Simulation summary

compound  symmetry  system  functional  computed bandgap [eV]
(001)-oriented tetragonal YCo₄Sn₆ surface  I4̄2m, #121  film thickness 13.9 Å  LDA  0.00